First-principles data

GaAl4NAs4 in Imm2 was studied in DFT-HSE06, where its theoretical minimum direct band gap equals 0.663 eV.
Within r2SCAN50, BiCsH in C2/m is found to have a theoretical minimum direct band gap of 2.650 eV.
Bi₃PtNi in P2₁/m (-1.5% axial strain in the [001] direction) was studied in DFT-PBEsol, where its electronic DOS in a window of about ±0.2 eV centered on the Fermi energy equals 0.534 states/eV per atom, its E_strained − E_unstrained equals 0.876 meV/atom and its uniaxial stress σ (positive in tension) equals -0.703 GPa.
Within DFT (LDA), NbW in Cmmm is found to have an electronic DOS in a window of about ±0.2 eV centered on the Fermi energy of 0.638 states/eV per atom and an average Fermi velocity of 7.396 10⁵ m/s.
Within DFT-r2SCAN, BeCd3SeTe3 in Amm2 is found to have an effective mass of electrons of 0.12 m_0.
CuNaSe in Cmme was studied in DFT-PBEsol, where its threshold energy for strong absorption (10 per micrometer) equals 2.854 eV, its R at 589 nm equals 21.45 %, its n(589 nm) equals 2.725, its extinction coefficient κ (λ = 589 nm) equals 0.019, its n(193 nm) equals 1.444 and its extinction coefficient κ (λ = 193 nm) equals 1.430.
Within DFT-PBEsol, CrPt2Cd in P4/mmm is found to have an atomic volume of 15.1 A^3/atom.
Sb₄O₂S₂TeSe in P1 was studied in rev-vdW-DF2, where its atomic volume equals 23.7 A^3/atom.
Within DFT-PBEsol, PbGe₃Si₁₄C₂ in Pm (-1% (100) biaxial strain) is found to have an E_strained − E_unstrained of 2.193 meV/atom and an average in-plane stress (σ_xx + σ_yy)/2 (tensile > 0) of -1.592 GPa.
Cu₂Rh₄HfSi in P4/mmm was studied in r2SCAN+SOC, where its electronic DOS in a window of about ±0.2 eV centered on the Fermi energy equals 0.525 states/eV per atom.
Within DFT-r2SCAN, Mo₆WNb in P4/mmm (remark: doubtful: two programs disagree under PBEsol) is found to have an extinction coefficient κ (λ = 589 nm) of 3.610 and an extinction coefficient κ (λ = 193 nm) of 3.286.
Within r2SCAN+SOC, Al₃AuIn₃Ge₂ in P6̄2m (+2.4% (101̄0) biaxial strain) is found to have an electronic DOS in a window of about ±0.2 eV centered on the Fermi energy of 0.351 states/eV per atom.